Computed values

Compound, Space group, Theory, Volume per atom [A^3/atom]
orthorhombic ZrCu3, "Pmmn, orthorhombic", r2SCAN meta-GGA, 14.2
MgZn2Al, Cmcm, r2SCAN meta-GGA, 17.1
BaSr2CdO4, Cmcm, r2SCAN meta-GGA, 17.8
orthorhombic In2SnAs3, "Imm2, orthorhombic", r²SCAN+rVV10, 28.5
orthorhombic SrPtGeSi, "Cmcm, orthorhombic", r2SCAN meta-GGA, 20.7
rhombohedral CsK2SbF6, "R3, rhombohedral", r2SCAN meta-GGA, 20.4
cubic Ba4Ni, "Pm-3m, cubic", r2SCAN meta-GGA, 50.8
monoclinic MgAl6O10, "Cm, monoclinic", r2SCAN meta-GGA, 9.3
Sb4O7, P-1, r2SCAN meta-GGA, 14.9
tetragonal Hf8RhCu3, "P4/mmm, tetragonal", r2SCAN meta-GGA, 18.6
LaCo12B6, R-3m, r2SCAN meta-GGA, 10.0
orthorhombic PbLu2Se4, "Pnma, orthorhombic", r²SCAN+rVV10, 26.3
monoclinic KTl3In2Cl6, "C2/m, monoclinic", r²SCAN+rVV10, 31.6
tetragonal Zr3VPd12, "P4/mmm, tetragonal", r2SCAN meta-GGA, 15.7
MgCu3Si2, Immm, r2SCAN meta-GGA, 13.9
hexagonal CsY2InSe4, "P-6m2, hexagonal", r²SCAN+rVV10, 29.9
cubic Zr32C31, "Pm-3m, cubic", r2SCAN meta-GGA, 13.3
Gd3Pt5, P-62m, r2SCAN meta-GGA, 20.6
orthorhombic Ba2MgNpS5, "Cmc2_1, orthorhombic", r²SCAN+rVV10, 26.4
Ba4US6, R-3c, r²SCAN+rVV10, 29.7
trigonal KZnCrF6, "P-31c, trigonal", r²SCAN+U, 15.2
MnPd4Zn5, P4/mmm, r2SCAN meta-GGA, 14.0
tetragonal ordered Na2Se0.8S0.2, "I4/m, tetragonal", r²SCAN+rVV10, 25.0
Tl2CaMnI6, R3, r²SCAN+U+rVV10, 39.4